Computed values

- Si27C18O45H54 model of porous organosilicate glass (SiCOH) with two methyls for every three silicon atoms, reaction Si-O + H2S → Si-SH + H-O of one molecule with one Si-O bond, attack at the Si of one SiO3C1 unit, 1.62 Å bond taken as typical, leaving O shared by 2 Si with a bridging angle of 141°: r2SCAN+rVV10 (remark: the glass is a bond-switching model; rough, as the saddle's unstable mode wasn't resolved) ΔZPE‡ relative to the separated gas molecule and glass host 0.08 eV
- Si(100)-(2×1), with one F on each dimer atom, etch step Br(g) → Br (on its neighbour Si), with the surface's Si-Si parted (the first reaction of Br• near the Si-Si dimer bond of (*Si)2(*SiF)SiF), 1.18 nm² cell: r2SCAN+rVV10 (remark: its electronic state is in doubt; other bonds change too; the etchant has already bound at the start; the saddle may be that of another motion; without the halogen atom's spin-orbit coupling) zero-point vibrational energy correction to the TS energy, with separated reactants as the zero of energy 0.00 eV
- GeSe2 in non-crystalline form, reaction Se-Se + H2 → Se-H + H-Se of one molecule with one Se-Se bond, at one typical 2.35 Å bond, attacked Se bonded to 1 Se and 1 Ge, leaving Se bonded to 1 Se and 1 Ge at 94° to the bond: r2SCAN+rVV10 (remark: a learned potential made the glass; other bonds change too) ΔZPE‡ relative to the separated gas molecule and glass host 0.08 eV
- (0001) face of beta-Si3N4 carrying 6.0 NH2 and 6.0 NH groups per square nanometer, etch step (*N)SiF3 + HCl(g) + NH3(g) → *NH + NH3(g) + SiClF3(g) (HCl breaking the last Si-N back bond, with NH3 as the proton's relay; once the site has reacted with 2 HF), lateral cell size: 1.50 nm²: r2SCAN+rVV10 change in zero-point energy from the separated reactants to the transition state 0.22 eV, zero-point contribution to ΔE_rxn from separated reactants to separated products 0.12 eV